First-principles data

Formula; Method; Remark; Surface reaction energy ΔE, each adsorbate in its own cell [eV]
the reaction cyclo[CCHCH(O)CHCH]* + O* → cyclo[CCCH(O)CHCH]* + OH* on Ru(10-11); RPBE//rev-vdW-DF2; not checked against measurements; 0.92